1. cubic Al1 Sc2 Zn1 (Fm3̄m), neutral antisite Zn on the Al sublattice (Zn_Al), 32 atoms per supercell: GGA-PBEsol density of electronic states g(E) within roughly 0.4 eV on either side of the Fermi level 0.661 states/eV per atom
2. Sb2SSeTe (P21/m), sheet, 1 layer: PBEsol+D3(BJ) E_vac − E_CBM 4.5 eV
3. NaLiSb2Se4 (Cm), (010) surface, 11.5 Å film: GGA-PBEsol E_vac − E_CBM 4.4 eV
4. orthorhombic C3 Nb1 Zr2 (Immm): PET-MAD-S 1.6 (machine-learned potential) mean atomic volume 12 A^3/atom
5. hexagonal Mo1 Te4 Ti1 (P6̄m2): vdW-DF-C09 (remark: doubtful: it includes the strain energy of another functional's geometry) heat of formation -0.4 eV per atom
6. Ni3IrGe2Si2 (I4mm), neutral Ir-on-Ni antisite (next to 4 Ge and 2 Si), 32-atom cell: GGA-PBE density of electronic states g(E) within roughly 0.4 eV on either side of the Fermi level 0.256 states/eV per atom
7. rhombohedral Fe1 O6 Ru1 Sb2 (R3): MACE-MPA-0 (machine-learned potential) mean atomic volume 14 A^3/atom
8. SeS3 (Im-3m): r2SCAN+D4 B_0 90 GPa
9. tetragonal Ca1 Ni2 Si2 (I4/mmm), neutral Ca vacancy (V_Ca), 25-atom host supercell, chemical potentials taken from the elemental phases: GGA-PBE formation energy 3.4 eV
10. tetragonal Cu1 Pd3(100) slab (I4/mmm), 5.7-Å-thick slab: GGA-PBEsol density of electronic states g(E) within roughly 0.2 eV on either side of the Fermi level 1.421 states/eV per atom
11. monoclinic In1 Sb3 Te6 (Cm), neutral Te vacancy (V_Te) (site 5 of 6), 30-atom host supercell, chemical potentials taken from the elemental phases: r2SCAN+D3(BJ) formation energy 1.6 eV
12. monoclinic In1 N3 Sc1 Y1 (C2/m): PET-OMat-S (machine-learned potential) heat of formation -1.1 eV per atom